Calculated properties

Calculations on Co2MnGe in Fm-3m with OFR2 yield an average volume per atom of 11.3 Å³ per atom.
Calculations on Zn$_3$SeS$_2$ in Cc with an independent-particle absorption spectrum (r²SCAN+rVV10, shifted to G0W0's gap) yield an Abbe's number of 19.8, an optical absorption edge taken at α = 1 μm⁻¹ of 3.41 eV, a static birefringence Δn (IPA) of 0.000, a variation of the optical absorption onset with polarisation of 0.04 eV, an index of refraction n(λ → ∞) at the independent-particle level of 2.31 and an ε$_∞$ (IPA) of 5.34.
Calculations on ZrSi$_2$O$_6$ in C2/c with r²SCAN yield an optical permittivity ε$_{opt}$ of 2.99, a frequency of the lowest-lying optic mode at the zone centre of 97 cm-1, an ω$_{max}$(Γ) with LO–TO splitting of 1185 cm-1 and a mean infrared-active phonon frequency of 326 cm-1.
With r²SCAN, we obtain for B20 RuGe a formation energy from the elements of -0.27 eV atom⁻¹.
With r²SCAN, we obtain for YAlS$_3$ in Pnma a total magnetic moment per atom of 0.00 μB per atom.
With HSE, we obtain for CuScSnS3 in Pnma a theoretical smallest direct gap of 2.08 eV, a theoretical band gap including spin-orbit coupling of 1.67 eV, a volumetric mass density of 4.54 g/cm^3 and an energy above the convex hull of competing phases of 54 meV per atom.
With r²SCAN, we obtain for MgHfO3 in R-3 (temperature: 300) a phonon thermal conductivity κ$_{ph}$ in the direction where it is highest, from the Boltzmann equation with r2SCAN at 300 K of 9.52 W/m·K, an average lattice thermal conductivity κ$_L$ at 300 K without isotope scattering (Boltzmann transport equation, r2SCAN) of 9.47 W/m·K, a τ$_{4ph}$⁻¹/τ$_{tot}$⁻¹ for heat-carrying modes (r2SCAN-BTE, T = 300 K) of 4.1 %, a Λ at κ$_{cum}$/κ$_L$ = 0.5 (r2SCAN phonon BTE, 300 K) of 89.1 nm, a lattice thermal conductivity along the a axis at 300 K from the Boltzmann transport equation with r2SCAN of 9.35 W/m·K and a κ$_L$ along b at 300 K (r2SCAN, phonon BTE) of 9.35 W/m·K.
With r²SCAN, we obtain for Cu2HgSiTe2S2 in C2 (temperature: 600, carriers: electrons, doping: 19) a CBM deformation potential E$_{def}$ of 5.3 eV, an electronic relative permittivity ε$_{el}$ provided to AMSET of 10.9, a relative permittivity ε$_r$ (static, AMSET input) of 15.4, an effective polar optical phonon energy of 16 meV and a longitudinal elastic constant supplied to AMSET of 99 GPa.